formula; symmetry; system; functional; computed E_g [eV]
HfNbCSn; P63mc; -; mBEEF; 0.00
HfBe2(11-20); P6/mmm, #191; 7.5 Å thin film; DFT-HSE06; 0.00
CuPd2Hf(110); P4/mmm, #123; 4.7 Å thin film; r²SCAN+rVV10+SOC; 0.00
NiPt2W(100); I4/mmm, #139; 5.7 Å thin film; DFT-PBEsol; 0.00
BiBaLiI6; P312, #149; -; AM05; 2.57
Mg6Ir2Rh; -; (0001) film, about 8 Å thick (on the ordered crystal's own axes), with Hg for the outermost Mg; HISS; 0.00
AlRhFeHf(110); F-43m, #216; 4.3 Å thin film; DFT-r2SCAN; 0.00
AlGa3Sc2N6; Cmmm, #65; -; DFT-HSE06; 1.70
Cu2Pd3V; -; (101) surface slab, t_film ≈ 13 Å, surface ∥ parent {301}_tet, Au replacing the outermost Cu; HISS; 0.00
PtCoFe(100); I4mm, #107; 5.3 Å thin film; HSE12s; 0.00
FrLuS2; -; (11-20) film, about 8 Å thick (on the ordered crystal's own axes), with Rb for the outermost Fr; HISS; 3.59
PbZrCu2Au4Te8; Amm2, #38; -; r²SCAN+rVV10; 0.00
CaZrO3 (calcium zirconium trioxide); R-3, #148; -; LAK; 5.54
Ca2SCl2; R-3m, #166; isolated sheet, 2 layers thick; TASK; 5.26
Ga3In2AsSb4(100); Imm2, #44; 8.7 Å thin film; vdW-DF3-opt1; 0.51
Pt2TaSe3Te3; Cm, #8; -; DFT-HSE06; 0.00